Computed values

InSbSn in P3m1 was studied in r2SCAN+rVV10, where its ρλ product along the least favorable axis equals 15.3 ×10⁻¹⁶ Ω m².